Formula & Symmetry & Functional & Result \\
\hline
orthorhombic SrRhSb & Pnma & DFT (r2SCAN) & spectral reflectance R(λ) at 450 nm 32 %; spectral reflectance R(λ) at 550 nm 31 %; spectral reflectance R(λ) at 633 nm 38 %; spectral reflectance R(λ) at 650 nm 41 % \\
triclinic C$_{11}$H$_{23}$Cl$_{2}$NSi$_{2}$Ti & P$\bar{1}$ & r2SCAN+rVV10 & formation energy per atom -0.34 eV/atom \\
tetragonal CrCo$_{5}$Al$_{4}$ & P4/mmm & DFT (r2SCAN) & real part of the dielectric constant at a wavelength of 633 nm 6.3; ε$_{2}$ at 633 nm 18 \\
orthorhombic Sc$_{2}$MnCo$_{2}$ & Immm & DFT (r2SCAN) & optical absorption per unit volume of a small spherical particle in water between 400 and 700 nm 13 μm²/μm³; optical absorption per unit volume of a small spherical particle in water between 700 and 1350 nm 4.9 μm²/μm³ \\
monoclinic Sr$_{2}$CoPoO$_{6}$ & P2$_{1}$/c & r2SCAN+U & ⟨V$_{Bader}$⟩(Sr) 16.1 Å3; ⟨V$_{Bader}$⟩(Co) 8.9 Å3; ⟨V$_{Bader}$⟩(Po) 11.6 Å3; ⟨V$_{Bader}$⟩(O) 13.5 Å3 \\
Fr2SnS4 & C2/m & r2SCAN+rVV10 & average partial charge on francium by Bader partitioning 0.83 e; average partial charge on tin by Bader partitioning 1.52 e; average partial charge on sulfur by Bader partitioning -0.80 e \\
monoclinic WNi$_{2}$Rh$_{2}$ & C2/m & DFT (r2SCAN) & spectral reflectance R(λ) at 450 nm 64 %; spectral reflectance R(λ) at 550 nm 62 %; spectral reflectance R(λ) at 633 nm 63 %; spectral reflectance R(λ) at 650 nm 63 % \\
NiAgSn6 & R-3 & DFT (r2SCAN) & CIELAB lightness 91; CIELAB a* 0.00; CIELAB b* 1; CIELAB chroma C* 1 \\
EuNpN3 & Imma & DFT (r2SCAN) & real part of the dielectric constant at a wavelength of 633 nm 13; ε$_{2}$ at 633 nm 6.0 \\
monoclinic C$_{6}$H$_{20}$Cl$_{4}$N$_{4}$ & C2/m & hybrid DFT (HSE06) & calculated band gap E$_{g}$ 5.19 eV \\
ZrCo3P2 & C2/m & DFT (r2SCAN) & Zr 4d projected DOS at the Fermi level (states/eV per Zr atom) 0.32; Co 3d projected DOS at the Fermi level (states/eV per Co atom) 0.52; P 3p projected DOS at the Fermi level (states/eV per P atom) 0.11 \\
Pd6In2As & P-62m & DFT (r2SCAN) & CIELAB lightness 82; CIELAB a* -3; CIELAB b* 9; CIELAB chroma C* 9 \\
thortveitite-type indium disilicate & - & hybrid DFT (HSE06) & calculated band gap E$_{g}$ 4.72 eV \\
tetragonal Ti$_{2}$IrB$_{2}$ & P4/mbm & DFT (r2SCAN) & ħω_p (intraband, unscreened) 4.29 eV; minimum Drude plasma frequency over polarization directions 3.03 eV; lowest plasmon frequency 14.07 eV; solar absorptance α$_{s}$ (opaque) 44 %; visible light transmission (VLT) through a 10 nm film 24 %; width of the hyperbolic region 0.00 eV \\
orthorhombic La$_{3}$CuAl$_{4}$ & Pmmn & DFT (r2SCAN) & optical absorption per unit volume of a small spherical particle in water between 400 and 700 nm 17 μm²/μm³; optical absorption per unit volume of a small spherical particle in water between 700 and 1350 nm 4.4 μm²/μm³ \\
hexagonal Y$_{3}$NiIn$_{3}$Ga$_{2}$ & P$\bar{6}$2m & DFT (r2SCAN) & main component V$_{zz}$ of the EFG tensor at Y -3.72 ×10²¹ V/m²; asymmetry parameter of the electric field gradient at Y 0.24; main component V$_{zz}$ of the EFG tensor at Ni 2.41 ×10²¹ V/m²; asymmetry parameter of the electric field gradient at Ni 0.00; magnitude of the Ni quadrupole coupling constant 9.43 MHz; highest pure quadrupole resonance frequency of nickel 4.71 MHz \\